Simulation summary

With r²SCAN+rVV10, we obtain for CsO2PS (P2_1/c) a magnetic moment of 0.0 Bohr magnetons per atom.